- six-coordinate site of α-AlF3(01-12), reaction Al(HCOO)* + F* + HCOOH(g) → Al(HCOO)2* + HF(g) at a top Al atom (originally bonded to 6 F), 1.92 nm² cell: r²SCAN+rVV10 (remark: not checked against measurements; a state may be metastable) reaction energy ΔE for taking up the ligand -0.21 eV
- fluorinated MgO(111), with 13.1 F per nm², reaction Mg* + F* + Al(CH3)3(g) → Mg(CH3)* + AlF(CH3)2(g) at a top Mg atom (originally bonded to 3 O and 3 F), 1.22 nm² cell: RPBE//r²SCAN+rVV10 (remark: not checked against measurements) reaction energy ΔE for taking up the ligand 1.14 eV
- (10-10)-oriented LaCl3 surface, reaction La(CH3COO)* + Cl* + CH3COOH(g) → La(CH3COO)2* + HCl(g) at a top La atom (originally bonded to 8 Cl), 1.96 nm² cell: r²SCAN+rVV10 (remark: not checked against measurements) reaction energy ΔE for taking up the ligand -0.17 eV
- fluorinated (-111) facet of m-HfO2 carrying 18.3 F per square nanometre, reaction Hf(OCH3)2* + F* + Si(CH3)3(OCH3)(g) → Hf(OCH3)3* + SiF(CH3)3(g) at a top Hf atom (originally bonded to 6 F; already out on the surface, 6.3 Å from its lattice site), in a rebuilt form of the surface, 1.31 nm² cell: r²SCAN+rVV10 (remark: not checked against measurements; includes a rearrangement of the surface; the surface has many rebuilt forms, and lower ones may exist; the surface is metastable, as it has a lower form) reaction energy ΔE for taking up the ligand -0.33 eV
- clean (100) surface of CoO, reaction Co(acnac)* + Hacnac(g) → Co(acnac)2* + H* (on O) (acnac = 4-iminopent-2-en-2-olate) at a top Co atom (originally bonded to 5 O), 1.42 nm² cell: HSE06-D3(BJ)//r²SCAN+rVV10 (remark: not checked against measurements; another spin state is close in energy; its electronic state is in doubt) reaction energy ΔE for taking up the ligand -1.60 eV
- GaF3(01-12) at its fivefold site, reaction Ga* + N2H4(g) → Ga(N2H4)* at a top Ga atom (originally bonded to 5 F), 2.01 nm² cell: rev-vdW-DF2//r²SCAN+rVV10 (remark: not checked against measurements) reaction energy ΔE for taking up the ligand -2.38 eV
- β-ZrF4(100) with one extra ZrF4 unit, reaction Zr* + F* + HBr(g) → ZrBr* + HF(g) at the added Zr atom (originally bonded to 6 F), 1.54 nm² cell: r²SCAN+rVV10 (remark: not checked against measurements) reaction energy ΔE for taking up the ligand 0.27 eV
- fluorinated bixbyite Y2O3(111), with 3.1 F per nm², reaction Y* + CO(g) → Y(CO)* at a top Y atom (originally bonded to 3 O and 3 F), 1.94 nm² cell: rev-vdW-DF2//r²SCAN+rVV10 (remark: not checked against measurements; a state may be metastable) reaction energy ΔE for taking up the ligand -0.16 eV
- CoCl2(10-14) with one added CoCl2 unit, reaction Co* + Cl* + HBr(g) → CoBr* + HCl(g) at the added Co atom (originally bonded to 4 Cl), 1.49 nm² cell: RPBE//r²SCAN+rVV10 (remark: not checked against measurements; its electronic state is in doubt) reaction energy ΔE for taking up the ligand -0.13 eV
- PbF2(111) in the β phase, reaction PbBr* + F* + HBr(g) → PbBr2* + HF(g) at a top Pb atom (originally bonded to 7 F), 1.35 nm² cell: rev-vdW-DF2//r²SCAN+rVV10 (remark: not checked against measurements; may include a rearrangement of the surface) reaction energy ΔE for taking up the ligand -0.30 eV
- clean anatase TiO2(101), reaction Ti(CH3COO)* + CH3COOH(g) → Ti(CH3COO)2* + H* (on O) at a top Ti atom (originally bonded to 5 O), 1.55 nm² cell: RPBE//r²SCAN+rVV10 (remark: not checked against measurements; a state may be metastable) reaction energy ΔE for taking up the ligand 0.13 eV
- (111)-oriented SrF2 surface, reaction Sr* + F* + HI(g) → SrI* + HF(g) at a top Sr atom (originally bonded to 7 F), 1.29 nm² cell: r²SCAN+rVV10 (remark: not checked against measurements) reaction energy ΔE for taking up the ligand -0.26 eV
- (101)-oriented ZnF2 surface, reaction Zn(hfac)* + F* + Hhfac(g) → Zn(hfac)2* + HF(g) at a top Zn atom (originally bonded to 5 F), 1.32 nm² cell: RPBE//r²SCAN+rVV10 (remark: not checked against measurements; a state may be metastable) reaction energy ΔE for taking up the ligand 1.25 eV
- (001)-oriented SnF4 surface, reaction Sn* + F* + Hacnac(g) → Sn(acnac)* + HF(g) (acnac = 4-iminopent-2-en-2-olate) at a top Sn atom (originally bonded to 6 F), 1.65 nm² cell: RPBE//r²SCAN+rVV10 (remark: not checked against measurements) reaction energy ΔE for taking up the ligand -0.03 eV
- (110)-oriented NiF2 surface, reaction Ni(HCOO)* + F* + HCOOH(g) → Ni(HCOO)2* + HF(g) at a top Ni atom (originally bonded to 5 F), 1.20 nm² cell: ωB97M-V//r²SCAN+rVV10 (remark: not checked against measurements) reaction energy ΔE for taking up the ligand -0.35 eV
- HfOF2 in the amorphous phase, reaction Hf(py)* + pyridine(g) → Hf(py)2* (py = pyridine) at a top Hf atom (originally bonded to 6 F), 1.39 nm² cell: RPBE//r²SCAN+rVV10 (remark: not checked against measurements; a state may be metastable; one site of one small amorphous model) reaction energy ΔE for taking up the ligand 0.20 eV